Relaxed structures from a DFT study of a Si vacancy near the interface of SiO2 on 4H-SiC(11-20)

They can include metastable forms and reference structures, such as a clean host or a free molecule. Learned potentials proposed many of the starting structures, and made any amorphous part.

A periodic cell (C80H4O57Si105, net moment 4 μB), relaxed in r2SCAN:
246
Lattice="10.6618 0 0 0 10.0772 0 0.455 0.5969 26.1351" pbc="T T T"
C 8.102 2.123 0.514
Si 2.803 0.165 0.615
C 2.822 2.087 0.579
C 6.417 9.529 0.605
Si 8.118 0.221 0.705
Si 4.569 5.197 0.708
C 4.55 7.087 0.653
C 10.049 7.231 0.733
Si 6.342 7.634 0.651
C 1.085 9.523 0.749
Si 1.018 2.643 0.762
Si 6.328 2.733 0.757
C 0.932 4.54 0.767
C 6.335 4.605 0.798
Si 9.92 5.362 0.772
Si 1.173 7.679 0.881
Si 9.019 2.739 2.129
Si 0.124 0.181 2.217
Si 5.447 0.159 2.152
C 5.461 2.047 2.248
Si 3.696 2.677 2.179
C 3.683 4.561 2.229
C 7.269 7.117 2.208
Si 3.718 7.721 2.244
Si 9.045 7.781 2.224
C 3.673 9.625 2.189
C 9.012 9.668 2.221
C 0.118 2.065 2.256
C 9.026 4.63 2.255
Si 1.91 5.171 2.278
Si 7.249 5.234 2.288
C 1.981 7.042 2.364
Si 2.799 0.175 3.742
C 2.791 2.068 3.734
C 8.133 2.097 3.715
C 6.357 9.622 3.714
Si 8.127 0.204 3.752
Si 1.01 2.689 3.789
Si 6.35 2.691 3.774
C 1.012 4.57 3.806
C 6.35 4.581 3.789
Si 4.578 5.207 3.773
Si 9.908 5.223 3.794
C 4.611 7.107 3.769
C 9.913 7.125 3.776
Si 1.033 7.729 3.816
Si 6.379 7.739 3.752
C 1.025 9.618 3.758
Si 0.134 0.177 5.306
Si 5.459 0.171 5.271
C 0.129 2.068 5.324
C 5.458 2.057 5.3
Si 3.684 2.691 5.287
Si 9.016 2.702 5.29
C 3.675 4.581 5.301
C 9.021 4.59 5.321
Si 1.91 5.212 5.324
Si 7.254 5.225 5.321
C 1.919 7.107 5.34
C 7.254 7.115 5.298
Si 3.696 7.73 5.302
Si 9.024 7.745 5.311
C 3.685 9.618 5.286
C 9.014 9.634 5.295
C 6.247 4.509 6.682
Si 2.802 0.174 6.835
Si 8.129 0.175 6.839
C 2.8 2.069 6.832
C 8.127 2.069 6.836
Si 9.915 5.225 6.844
C 4.576 7.109 6.84
C 9.917 7.115 6.847
Si 6.348 7.732 6.823
C 1.024 9.621 6.847
C 6.346 9.631 6.821
Si 1.021 2.694 6.862
Si 6.349 2.674 6.855
C 1.036 4.583 6.862
Si 4.559 5.22 6.855
Si 1.032 7.734 6.866
C 5.46 2.064 8.396
C 10.802 2.064 8.408
Si 3.684 2.691 8.379
Si 9.009 2.679 8.387
C 9.234 4.51 8.395
C 3.686 4.581 8.393
Si 1.912 5.214 8.408
C 1.917 7.11 8.402
C 7.249 7.331 8.379
Si 3.694 7.733 8.379
Si 9.046 7.733 8.39
C 3.684 9.619 8.38
C 9.025 9.634 8.383
Si 5.461 10.246 8.38
Si 10.802 10.253 8.393
C 2.792 2.064 9.912
C 8.122 2.066 9.931
Si 6.345 2.672 9.944
Si 4.568 5.216 9.93
Si 9.921 5.222 9.947
C 4.583 7.103 9.908
C 9.924 7.112 9.933
Si 1.034 7.735 9.941
Si 6.356 7.727 9.938
C 1.016 9.626 9.94
C 6.341 9.63 9.933
Si 2.794 10.248 9.925
Si 8.124 10.248 9.924
Si 1.017 2.697 9.957
C 1.043 4.584 9.96
C 6.253 4.504 10.132
Si 3.668 2.685 11.448
Si 3.701 7.716 11.442
C 5.439 2.06 11.505
C 10.774 2.087 11.52
Si 9.002 2.697 11.47
C 3.686 4.567 11.485
C 9.037 4.586 11.473
Si 1.927 5.217 11.5
Si 7.267 5.218 11.492
C 1.926 7.109 11.474
C 7.28 7.109 11.459
Si 9.049 7.743 11.47
C 3.675 9.605 11.467
C 9.007 9.628 11.464
Si 5.438 10.252 11.475
Si 10.783 10.264 11.484
C 2.734 2.04 12.93
C 4.648 7.04 12.914
C 8.084 2.054 13.005
Si 4.598 5.163 13.023
Si 9.947 5.238 12.991
C 9.95 7.12 13.018
Si 6.383 7.741 12.972
Si 1.07 7.75 13.026
C 0.996 9.626 13.023
C 6.305 9.631 13.006
Si 2.763 10.237 13.004
Si 8.083 10.233 12.999
Si 1.016 2.731 13.076
Si 6.329 2.693 13.055
C 1.077 4.627 13.07
C 6.378 4.575 13.057
Si 3.855 7.685 14.414
Si 3.565 2.599 14.456
Si 8.971 2.737 14.456
C 9.036 4.617 14.5
Si 7.285 5.305 14.53
C 2.072 7.212 14.547
C 7.26 7.165 14.521
Si 9.019 7.708 14.546
C 3.719 9.527 14.496
C 8.985 9.564 14.482
Si 10.695 10.223 14.527
C 5.354 2.044 14.585
C 10.716 2.042 14.601
C 3.723 4.504 14.609
Si 1.99 5.331 14.62
Si 5.448 10.226 14.599
H 8.492 9.943 15.385
H 2.866 2.086 15.649
O 4.755 7.266 15.751
O 3.057 9.483 15.823
O 5.471 2.701 15.896
O 6.434 5.016 15.896
O 0.961 5.061 15.851
Si 10.015 5.318 15.937
O 9.701 6.929 15.871
O 0.558 9.472 15.881
O 6.196 9.469 15.857
O 8.442 2.344 15.977
O 0.331 2.436 16.01
Si 4.984 4.292 16.011
Si 6.291 7.822 15.991
Si 1.781 8.412 15.975
Si 9.674 2.807 16.959
O 9.596 4.427 17.24
O 4.343 4.621 17.444
O 6.938 7.484 17.445
O 1.655 7.605 17.359
O 9.667 2.059 18.355
Si 7.166 8.125 18.929
Si 4.55 4.276 19
Si 1.733 7.79 18.959
O 8.611 8.872 18.978
O 3.315 8.023 19.222
O 5.859 9.063 19.153
O 4.006 2.802 19.289
O 6.119 4.321 19.362
O 0.637 8.92 19.363
O 3.696 10.422 19.624
O 1.398 6.47 19.846
Si 9.307 2.107 19.927
O 3.744 5.309 19.919
Si 4.407 9.02 19.859
Si 9.838 9.205 20.008
Si 3.296 1.74 20.246
O 1.706 2 20.245
O 7.755 2.442 20.168
O 7.195 7.086 20.16
O 9.687 0.656 20.481
O 10.161 3.205 20.743
Si 6.871 3.694 20.654
Si 2.46 5.702 20.81
Si 0.986 2.977 21.313
O 7.742 4.861 21.334
O 1.737 4.401 21.419
O 9.726 8.387 21.388
O 4.601 8.644 21.418
Si 7.176 6.345 21.598
O 3.712 1.779 21.804
O 5.795 3.253 21.753
O 3.015 6.615 22.033
O 5.656 6.349 22.171
Si 4.412 7.365 22.389
Si 4.997 2.206 22.666
O 8.111 6.995 22.746
O 1.011 2.289 22.79
Si 8.99 8.347 22.819
O 5.905 0.924 22.975
O 7.995 9.578 23.124
Si 7.196 0.664 23.913
O 8.081 2.029 23.919
O 4.419 7.895 23.911
O 4.535 2.895 24.04
O 10.044 3.777 24.043
O 10.137 8.28 23.965
Si 0.859 3.131 24.161
O 2.224 4.019 24.335
O 7.593 4.565 24.423
Si 8.645 3.307 24.737
Si 3.638 3.669 25.119
Si 3.964 8.358 25.377
Si 10.305 8.985 25.401
O 6.476 10.476 25.371
O 4.316 5.101 25.522
Si 7.767 5.802 25.489
O 7.447 7.426 25.454
O 0.97 9.961 25.521
O 3.873 9.997 25.476
O 9.15 10.12 25.519
O 0.758 2.454 25.634
H 6.015 2.887 25.73
O 9.377 5.661 25.669
O 2.475 7.75 25.698
H 1.914 5.532 26.032

A periodic cell (C80H4O57Si105, net moment 2 μB), relaxed in r2SCAN:
246
Lattice="10.6618 0 0 0 10.0772 0 0.455 0.5969 26.1351" pbc="T T T"
Si 2.799 0.153 0.631
C 2.821 2.078 0.601
C 8.101 2.115 0.55
C 6.413 9.52 0.634
Si 8.115 0.21 0.733
C 4.546 7.076 0.673
Si 6.338 7.623 0.684
Si 1.015 2.63 0.785
Si 6.328 2.725 0.802
C 0.926 4.525 0.811
Si 4.567 5.188 0.75
Si 9.916 5.348 0.841
C 10.043 7.218 0.763
C 1.08 9.51 0.767
C 6.333 4.595 0.869
Si 1.169 7.665 0.902
Si 0.12 0.166 2.237
Si 5.442 0.152 2.182
Si 3.693 2.668 2.204
Si 9.017 2.728 2.168
C 7.263 7.108 2.246
C 3.669 9.615 2.206
C 9.008 9.654 2.247
C 5.458 2.04 2.289
C 0.115 2.05 2.278
C 3.681 4.551 2.269
C 9.023 4.618 2.338
Si 1.905 5.158 2.318
Si 3.712 7.711 2.263
Si 9.04 7.766 2.257
Si 7.245 5.224 2.369
C 1.975 7.029 2.387
C 8.131 2.088 3.745
C 6.349 9.619 3.745
Si 2.794 0.165 3.757
Si 8.122 0.192 3.777
C 2.79 2.056 3.755
Si 1.007 2.672 3.812
Si 6.351 2.687 3.818
Si 4.576 5.199 3.814
C 4.604 7.098 3.789
C 9.907 7.105 3.809
Si 1.026 7.712 3.839
Si 6.372 7.733 3.786
C 1.021 9.602 3.774
C 1.009 4.553 3.85
C 6.352 4.576 3.894
Si 9.905 5.208 3.889
Si 0.123 0.156 5.317
Si 5.46 0.17 5.308
C 0.121 2.047 5.339
Si 3.683 2.681 5.307
Si 9.01 2.686 5.322
C 3.683 4.568 5.34
C 7.247 7.107 5.328
Si 3.684 7.723 5.315
Si 9.018 7.72 5.338
C 3.682 9.613 5.299
C 9.007 9.611 5.311
C 5.469 2.081 5.354
Si 1.902 5.193 5.365
Si 7.251 5.223 5.44
C 1.91 7.087 5.359
C 9.016 4.57 5.461
Si 2.787 0.159 6.839
C 2.793 2.05 6.836
C 8.108 2.034 6.834
C 4.558 7.099 6.842
C 6.34 9.587 6.846
Si 8.108 10.221 6.843
Si 1.02 2.664 6.871
Si 6.359 2.725 6.904
C 1.03 4.548 6.903
Si 4.567 5.214 6.876
C 9.902 7.081 6.871
Si 1.014 7.709 6.879
Si 6.332 7.696 6.852
C 1.011 9.595 6.851
C 6.385 4.664 7.047
Si 9.924 5.175 7.059
Si 9.039 2.644 8.344
C 10.803 2.017 8.403
C 5.449 2.055 8.389
Si 3.676 2.681 8.371
C 3.687 4.567 8.389
Si 1.932 5.196 8.404
C 6.827 5.351 8.389
C 7.16 6.902 8.38
C 1.914 7.092 8.4
Si 3.681 7.729 8.374
Si 8.979 7.651 8.388
C 3.675 9.613 8.375
C 8.977 9.564 8.376
Si 5.451 10.24 8.373
Si 10.774 10.203 8.389
C 6.393 4.671 9.738
Si 9.965 5.24 9.765
C 2.787 2.056 9.896
C 8.119 2.069 9.887
Si 1.016 2.678 9.939
Si 6.36 2.737 9.873
C 1.048 4.563 9.922
Si 4.576 5.22 9.897
C 4.567 7.104 9.898
C 9.922 7.119 9.915
Si 1.03 7.731 9.926
Si 6.342 7.707 9.9
C 1.01 9.614 9.93
C 6.341 9.602 9.897
Si 2.785 10.245 9.911
Si 8.111 10.239 9.899
C 9.04 4.589 11.317
Si 7.271 5.238 11.345
C 5.461 2.1 11.434
Si 3.675 2.688 11.415
Si 9.006 2.701 11.412
C 3.704 4.568 11.438
C 7.28 7.124 11.418
Si 3.696 7.724 11.423
Si 9.048 7.749 11.44
C 3.678 9.615 11.447
C 9.003 9.634 11.437
Si 5.446 10.267 11.429
C 10.773 2.084 11.496
Si 1.935 5.213 11.455
C 1.926 7.106 11.451
Si 10.779 10.262 11.464
C 2.741 2.044 12.897
C 6.391 4.59 12.924
Si 9.955 5.243 12.885
C 4.648 7.049 12.887
Si 6.381 7.754 12.93
C 8.09 2.064 12.952
Si 1.021 2.732 13.044
Si 6.34 2.708 12.997
C 1.083 4.628 13.017
Si 4.606 5.171 12.971
C 9.952 7.123 12.973
Si 1.071 7.751 12.997
C 0.999 9.627 12.999
C 6.304 9.648 12.966
Si 2.766 10.242 12.981
Si 8.084 10.244 12.965
Si 3.574 2.603 14.419
Si 8.976 2.743 14.4
C 9.041 4.621 14.4
Si 7.292 5.313 14.42
Si 3.859 7.689 14.389
C 8.987 9.569 14.446
C 5.365 2.054 14.537
C 2.074 7.215 14.52
C 7.261 7.172 14.472
Si 9.019 7.712 14.497
C 3.722 9.532 14.473
Si 10.697 10.226 14.5
C 10.719 2.045 14.569
C 3.732 4.507 14.564
Si 1.994 5.334 14.572
Si 5.453 10.233 14.562
H 8.494 9.938 15.353
H 2.875 2.089 15.612
O 4.763 7.266 15.723
O 6.445 4.993 15.781
O 0.956 5.051 15.792
O 9.702 6.931 15.816
O 3.062 9.481 15.801
O 6.205 9.472 15.816
O 8.433 2.359 15.918
O 5.459 2.692 15.864
Si 10.011 5.321 15.858
O 0.559 9.473 15.854
O 0.32 2.434 15.983
Si 4.996 4.29 15.964
Si 6.3 7.824 15.955
Si 1.782 8.412 15.953
Si 9.654 2.82 16.913
O 9.57 4.444 17.16
O 1.658 7.611 17.34
O 4.396 4.628 17.414
O 6.945 7.484 17.412
O 9.633 2.1 18.324
Si 1.727 7.796 18.941
Si 7.166 8.109 18.907
Si 4.562 4.293 18.98
O 8.607 8.865 18.973
O 5.859 9.041 19.139
O 3.299 8.06 19.217
O 3.97 2.842 19.287
O 0.624 8.916 19.347
O 6.125 4.309 19.367
O 3.751 10.455 19.62
O 1.403 6.471 19.825
Si 9.31 2.126 19.904
O 3.766 5.355 19.876
Si 4.413 9.03 19.856
Si 9.832 9.212 19.999
O 7.198 7.066 20.136
Si 3.305 1.755 20.249
O 7.762 2.446 20.184
O 1.708 1.97 20.26
O 9.696 0.672 20.44
O 10.178 3.217 20.717
Si 6.874 3.695 20.666
Si 2.478 5.709 20.781
Si 0.996 2.98 21.304
O 7.742 4.864 21.345
O 1.776 4.392 21.38
O 9.727 8.423 21.398
O 4.599 8.653 21.417
Si 7.176 6.351 21.589
O 3.718 1.795 21.809
O 5.801 3.256 21.769
O 3.018 6.616 22.016
O 5.657 6.36 22.163
Si 4.41 7.37 22.387
Si 4.997 2.215 22.683
O 8.107 7.012 22.732
O 1.005 2.321 22.794
Si 8.986 8.361 22.826
O 5.899 0.93 23.002
O 7.993 9.589 23.146
Si 7.189 0.667 23.941
O 4.404 7.887 23.916
O 8.073 2.032 23.957
O 10.124 8.272 23.983
O 4.531 2.904 24.056
O 10.035 3.782 24.074
Si 0.855 3.142 24.178
O 2.222 4.029 24.36
O 7.586 4.566 24.476
Si 8.642 3.307 24.778
Si 3.636 3.669 25.143
Si 3.959 8.342 25.39
Si 10.295 8.969 25.424
O 6.471 10.466 25.399
O 7.451 7.41 25.494
O 0.964 9.942 25.541
O 3.867 9.982 25.492
O 9.146 10.109 25.547
O 0.761 2.449 25.646
O 4.322 5.092 25.56
Si 7.764 5.788 25.557
O 9.37 5.626 25.747
O 2.471 7.734 25.719
H 6.011 2.887 25.772
H 1.897 5.529 26.074

A periodic cell (C80H4O57Si105, charge -1, net moment 3 μB), relaxed in r2SCAN:
246
Lattice="10.6618 0 0 0 10.0772 0 0.455 0.5969 26.1351" pbc="T T T"
C 8.101 2.119 0.54
Si 2.802 0.159 0.634
C 2.823 2.084 0.598
C 6.415 9.525 0.634
Si 8.117 0.216 0.732
Si 4.57 5.193 0.746
C 4.548 7.082 0.671
Si 6.341 7.628 0.685
Si 1.017 2.638 0.787
Si 6.329 2.73 0.801
C 0.931 4.534 0.796
Si 9.918 5.354 0.814
C 10.044 7.226 0.753
C 1.082 9.517 0.765
C 6.337 4.602 0.857
Si 1.17 7.672 0.901
Si 0.122 0.174 2.24
Si 5.445 0.157 2.186
Si 3.696 2.674 2.207
Si 9.019 2.735 2.164
C 7.265 7.113 2.241
C 3.671 9.622 2.205
C 9.01 9.662 2.242
C 5.461 2.046 2.285
C 0.118 2.057 2.275
C 3.683 4.557 2.26
C 9.027 4.625 2.295
Si 1.907 5.165 2.313
Si 3.714 7.716 2.266
Si 9.042 7.774 2.255
Si 7.251 5.229 2.36
C 1.977 7.036 2.382
C 8.134 2.092 3.736
C 6.352 9.625 3.743
Si 2.796 0.171 3.763
Si 8.125 0.201 3.78
C 2.794 2.062 3.753
Si 1.008 2.681 3.816
Si 6.356 2.693 3.819
C 1.012 4.561 3.836
Si 4.58 5.203 3.811
C 4.607 7.103 3.786
C 9.908 7.117 3.796
Si 1.026 7.719 3.84
Si 6.374 7.739 3.788
C 1.023 9.61 3.773
C 6.352 4.582 3.879
Si 9.903 5.216 3.852
Si 0.123 0.165 5.323
Si 5.466 0.176 5.315
C 0.123 2.055 5.337
Si 3.69 2.686 5.312
Si 9.01 2.701 5.325
C 3.692 4.573 5.331
C 7.248 7.114 5.324
Si 3.684 7.727 5.318
Si 9.023 7.728 5.341
C 3.686 9.618 5.299
C 9.006 9.625 5.312
C 5.477 2.087 5.354
C 9.013 4.582 5.366
Si 1.907 5.198 5.361
Si 7.26 5.227 5.425
C 1.912 7.093 5.354
Si 2.785 0.162 6.844
C 2.798 2.051 6.835
C 4.559 7.102 6.843
Si 8.119 0.174 6.861
C 8.126 2.07 6.861
Si 1.019 2.675 6.876
Si 6.376 2.729 6.912
C 1.044 4.552 6.883
Si 4.569 5.215 6.878
C 9.9 7.071 6.857
Si 1.002 7.706 6.876
Si 6.336 7.701 6.857
C 1.009 9.598 6.853
C 6.347 9.595 6.85
C 6.39 4.668 7.045
Si 9.897 5.122 6.991
C 0.148 2.031 8.407
C 5.452 2.057 8.393
Si 3.678 2.68 8.376
Si 9.082 2.812 8.384
C 3.682 4.568 8.391
Si 1.912 5.192 8.406
C 6.826 5.349 8.393
C 7.158 6.897 8.382
C 1.907 7.089 8.401
Si 8.987 7.623 8.389
Si 3.674 7.725 8.378
C 3.674 9.61 8.378
C 8.979 9.556 8.381
Si 5.452 10.241 8.378
Si 10.766 10.218 8.392
C 6.396 4.668 9.749
Si 9.91 5.125 9.801
C 2.791 2.048 9.904
C 8.122 2.072 9.899
Si 1.016 2.679 9.941
Si 6.371 2.731 9.881
C 1.054 4.556 9.939
Si 4.576 5.214 9.903
C 4.565 7.1 9.902
C 9.909 7.07 9.92
Si 1.007 7.709 9.928
Si 6.342 7.703 9.903
C 1.002 9.604 9.932
C 6.342 9.598 9.901
Si 2.778 10.237 9.913
Si 8.116 10.25 9.899
C 5.461 2.095 11.445
Si 3.675 2.683 11.419
Si 8.997 2.701 11.431
C 3.704 4.562 11.45
C 9.03 4.583 11.421
Si 7.275 5.228 11.371
C 7.275 7.116 11.428
Si 3.69 7.717 11.424
Si 9.05 7.731 11.437
C 9.001 9.623 11.443
Si 5.446 10.262 11.43
C 10.769 2.078 11.505
Si 1.929 5.206 11.461
C 1.921 7.1 11.458
C 3.676 9.608 11.452
Si 10.773 10.256 11.465
C 2.738 2.037 12.904
C 6.383 4.582 12.95
Si 9.944 5.234 12.927
C 4.644 7.041 12.894
Si 6.379 7.747 12.933
C 8.086 2.051 12.98
Si 1.016 2.726 13.047
Si 6.338 2.7 13.007
C 1.078 4.622 13.036
Si 4.602 5.164 12.979
C 9.948 7.116 12.992
Si 1.065 7.744 13
C 0.996 9.621 13.006
C 6.301 9.64 12.973
Si 2.762 10.236 12.982
Si 8.083 10.234 12.97
Si 3.568 2.598 14.423
Si 8.972 2.736 14.422
Si 7.29 5.305 14.442
Si 3.855 7.682 14.391
C 5.358 2.047 14.546
C 9.037 4.615 14.453
C 2.071 7.209 14.528
C 7.258 7.166 14.483
Si 9.018 7.707 14.508
C 3.72 9.525 14.476
C 8.984 9.562 14.457
Si 10.694 10.22 14.504
C 10.718 2.039 14.579
C 3.725 4.502 14.575
Si 1.986 5.327 14.581
Si 5.449 10.228 14.564
H 8.491 9.939 15.361
H 2.875 2.086 15.621
O 4.757 7.264 15.733
O 6.435 5 15.806
O 0.956 5.058 15.815
O 9.694 6.929 15.842
O 3.058 9.48 15.807
O 6.199 9.468 15.825
O 5.463 2.692 15.872
Si 10.008 5.318 15.89
Si 1.779 8.41 15.95
O 0.556 9.471 15.863
O 8.443 2.349 15.951
O 0.332 2.431 15.994
Si 4.989 4.287 15.966
Si 6.295 7.82 15.955
Si 9.673 2.815 16.928
O 9.593 4.436 17.203
O 1.656 7.615 17.346
O 4.382 4.623 17.419
O 6.937 7.486 17.42
O 9.661 2.083 18.338
Si 1.726 7.801 18.942
Si 7.165 8.113 18.908
Si 4.56 4.295 18.98
O 8.606 8.87 18.977
O 5.861 9.049 19.15
O 3.3 8.061 19.222
O 3.976 2.844 19.301
O 6.124 4.317 19.367
O 0.625 8.922 19.357
O 3.746 10.455 19.624
O 1.403 6.478 19.832
Si 9.316 2.123 19.91
O 3.766 5.356 19.882
Si 4.412 9.032 19.859
Si 9.83 9.213 20.005
O 7.198 7.072 20.14
O 7.766 2.453 20.175
Si 3.305 1.756 20.256
O 1.708 1.973 20.264
O 9.688 0.669 20.46
O 10.177 3.215 20.73
Si 6.874 3.697 20.662
Si 2.478 5.712 20.785
Si 0.997 2.98 21.311
O 7.74 4.867 21.344
O 1.774 4.394 21.381
O 9.724 8.415 21.397
O 4.596 8.655 21.42
Si 7.176 6.355 21.591
O 3.718 1.792 21.815
O 5.802 3.251 21.762
O 3.019 6.617 22.021
O 5.655 6.363 22.163
Si 4.41 7.374 22.393
Si 4.999 2.216 22.686
O 8.107 7.013 22.735
O 1.012 2.318 22.797
Si 8.986 8.363 22.829
O 5.901 0.932 23.002
O 7.99 9.591 23.138
Si 7.193 0.67 23.944
O 8.073 2.037 23.946
O 4.407 7.894 23.918
O 10.128 8.284 23.978
O 4.534 2.912 24.052
O 10.036 3.777 24.063
Si 0.857 3.144 24.18
O 2.226 4.03 24.351
O 7.587 4.569 24.465
Si 8.642 3.31 24.775
Si 3.638 3.673 25.145
Si 3.962 8.35 25.395
Si 10.297 8.98 25.424
O 6.473 10.472 25.396
Si 7.767 5.795 25.546
O 7.448 7.417 25.486
O 0.963 9.957 25.537
O 3.869 9.99 25.49
O 9.142 10.117 25.538
O 0.762 2.457 25.646
O 4.323 5.099 25.551
O 9.378 5.647 25.706
O 2.471 7.745 25.712
H 6.012 2.894 25.769
H 1.911 5.532 26.063

A periodic cell (C80H4O57Si105, charge +1, net moment 1 μB), relaxed in r2SCAN:
246
Lattice="10.6618 0 0 0 10.0772 0 0.455 0.5969 26.1351" pbc="T T T"
C 8.102 2.119 0.542
Si 2.802 0.16 0.621
C 2.824 2.083 0.594
C 6.415 9.525 0.625
Si 8.115 0.216 0.721
Si 4.57 5.194 0.734
C 4.547 7.082 0.666
Si 6.338 7.629 0.671
Si 1.019 2.635 0.77
Si 6.33 2.73 0.789
C 0.929 4.532 0.796
Si 9.92 5.356 0.81
C 10.045 7.224 0.754
C 1.082 9.516 0.76
C 6.336 4.601 0.854
Si 1.171 7.672 0.89
Si 9.02 2.731 2.148
Si 0.122 0.173 2.224
Si 5.444 0.158 2.17
Si 3.697 2.673 2.191
C 7.264 7.115 2.239
Si 9.04 7.775 2.241
C 3.671 9.622 2.201
C 9.01 9.661 2.241
C 5.462 2.047 2.283
C 0.119 2.057 2.269
C 3.685 4.557 2.259
C 9.023 4.622 2.308
Si 1.911 5.166 2.297
Si 7.246 5.231 2.348
Si 3.714 7.717 2.251
C 1.977 7.035 2.38
Si 2.798 0.172 3.748
C 8.133 2.089 3.739
C 6.351 9.626 3.741
Si 8.122 0.195 3.764
C 2.796 2.063 3.751
Si 1.014 2.678 3.796
Si 6.353 2.692 3.806
C 1.013 4.56 3.835
Si 4.578 5.206 3.798
Si 9.912 5.218 3.836
C 4.605 7.105 3.783
C 9.908 7.115 3.801
Si 1.029 7.721 3.825
Si 6.371 7.74 3.772
C 1.024 9.609 3.769
C 6.353 4.582 3.88
Si 0.129 0.161 5.306
Si 5.464 0.178 5.3
C 0.127 2.053 5.331
Si 3.689 2.686 5.299
Si 9.019 2.685 5.296
C 3.69 4.575 5.333
Si 1.917 5.204 5.338
C 7.245 7.115 5.323
Si 3.688 7.732 5.306
Si 9.01 7.727 5.323
C 3.686 9.621 5.296
C 9.009 9.623 5.315
C 5.478 2.09 5.354
C 9.01 4.568 5.397
Si 7.239 5.232 5.42
C 1.911 7.096 5.354
Si 2.793 0.161 6.836
Si 8.118 0.156 6.85
C 2.796 2.054 6.835
C 4.558 7.108 6.84
Si 6.332 7.707 6.848
C 6.348 9.606 6.846
C 8.131 2.09 6.856
Si 1.03 2.664 6.854
Si 6.354 2.741 6.905
C 1.037 4.553 6.884
Si 4.565 5.223 6.871
Si 9.956 5.182 6.879
C 9.898 7.064 6.873
Si 1.023 7.713 6.876
C 1.008 9.601 6.851
C 6.385 4.673 7.044
C 10.805 2.042 8.405
C 5.451 2.062 8.392
Si 9.057 2.625 8.381
Si 3.675 2.682 8.374
C 3.68 4.571 8.388
Si 1.929 5.201 8.402
C 6.819 5.355 8.39
C 7.153 6.906 8.38
C 1.915 7.093 8.399
Si 8.963 7.635 8.386
Si 3.685 7.732 8.375
C 3.676 9.615 8.376
C 8.982 9.56 8.379
Si 5.452 10.246 8.375
Si 10.774 10.202 8.389
C 6.39 4.673 9.744
C 2.789 2.05 9.9
C 8.126 2.092 9.899
Si 6.349 2.743 9.882
C 1.046 4.556 9.928
Si 4.571 5.222 9.903
Si 9.967 5.186 9.905
C 4.564 7.107 9.901
C 9.908 7.065 9.899
Si 1.028 7.717 9.924
Si 6.338 7.708 9.906
C 1.002 9.607 9.929
C 6.343 9.608 9.9
Si 2.786 10.237 9.916
Si 8.114 10.232 9.905
Si 1.026 2.668 9.957
C 5.462 2.098 11.441
Si 3.674 2.684 11.426
C 3.702 4.564 11.443
C 9.025 4.568 11.385
Si 7.254 5.233 11.368
C 7.272 7.117 11.425
Si 3.694 7.722 11.431
Si 9.037 7.73 11.448
C 9.003 9.621 11.438
Si 5.444 10.264 11.439
C 10.774 2.075 11.505
Si 9.006 2.684 11.453
Si 1.938 5.212 11.475
C 1.919 7.102 11.454
C 3.676 9.612 11.451
Si 10.779 10.252 11.476
C 2.741 2.039 12.904
C 6.384 4.582 12.939
Si 9.955 5.237 12.937
C 4.642 7.043 12.893
Si 6.375 7.748 12.944
C 8.086 2.049 12.972
Si 6.336 2.7 13.013
C 1.081 4.621 13.03
Si 4.6 5.166 12.988
C 9.947 7.116 12.981
Si 1.069 7.746 13.011
C 0.997 9.621 13.006
C 6.3 9.641 12.973
Si 2.764 10.237 12.991
Si 8.079 10.228 12.98
Si 1.022 2.724 13.062
Si 3.572 2.597 14.434
Si 8.974 2.732 14.425
C 9.034 4.612 14.432
Si 7.287 5.307 14.441
Si 3.855 7.684 14.4
C 5.362 2.047 14.548
C 2.071 7.208 14.527
C 7.257 7.166 14.481
Si 9.014 7.705 14.514
C 3.718 9.526 14.481
C 8.986 9.56 14.456
Si 10.696 10.219 14.514
C 10.719 2.038 14.582
C 3.728 4.501 14.575
Si 1.994 5.329 14.592
Si 5.448 10.227 14.577
H 8.491 9.931 15.362
H 2.867 2.079 15.62
O 4.76 7.259 15.728
O 0.952 5.044 15.805
O 6.439 4.986 15.795
O 9.7 6.923 15.827
O 3.058 9.474 15.807
O 6.204 9.464 15.823
O 8.434 2.344 15.938
O 5.453 2.686 15.872
Si 10.008 5.312 15.89
O 0.557 9.464 15.861
O 0.321 2.428 15.991
Si 4.989 4.284 15.983
Si 6.296 7.816 15.971
Si 1.78 8.404 15.969
Si 9.658 2.805 16.936
O 9.572 4.429 17.185
O 1.653 7.595 17.347
O 4.382 4.628 17.422
O 6.949 7.472 17.417
O 9.646 2.075 18.337
Si 7.168 8.103 18.916
Si 4.556 4.29 18.991
Si 1.725 7.789 18.952
O 8.608 8.858 18.97
O 5.858 9.032 19.133
O 3.298 8.056 19.211
O 3.958 2.841 19.287
O 0.623 8.911 19.347
O 6.123 4.302 19.362
O 3.757 10.451 19.615
O 1.402 6.465 19.834
Si 9.309 2.11 19.917
O 3.768 5.355 19.888
Si 4.413 9.024 19.853
Si 9.831 9.202 20.002
O 7.2 7.062 20.144
Si 3.299 1.747 20.247
O 7.759 2.437 20.178
O 1.702 1.956 20.258
O 9.688 0.657 20.458
O 10.173 3.206 20.726
Si 6.873 3.687 20.661
Si 2.475 5.701 20.791
Si 0.995 2.968 21.303
O 7.741 4.855 21.344
O 1.775 4.38 21.383
O 9.723 8.402 21.394
O 4.598 8.643 21.412
Si 7.176 6.341 21.594
O 3.711 1.789 21.808
O 5.8 3.248 21.763
O 3.016 6.608 22.027
O 5.656 6.35 22.167
Si 4.41 7.362 22.384
Si 4.994 2.207 22.674
O 8.106 6.998 22.742
O 1.006 2.308 22.794
Si 8.985 8.349 22.822
O 5.895 0.922 22.995
O 7.993 9.578 23.146
Si 7.186 0.661 23.928
O 8.072 2.026 23.949
O 4.411 7.887 23.912
O 10.127 8.269 23.978
O 4.535 2.898 24.052
O 10.037 3.78 24.067
Si 0.855 3.137 24.169
O 2.221 4.027 24.357
O 7.583 4.562 24.467
Si 8.64 3.305 24.758
Si 3.639 3.67 25.128
Si 3.961 8.348 25.378
Si 10.299 8.975 25.41
O 6.472 10.47 25.393
Si 7.765 5.793 25.534
O 7.45 7.416 25.486
O 0.97 9.946 25.534
O 3.869 9.987 25.487
O 9.152 10.114 25.542
O 0.759 2.45 25.642
O 4.322 5.094 25.55
O 9.372 5.639 25.72
O 2.474 7.737 25.715
H 6.009 2.885 25.766
H 1.904 5.531 26.058
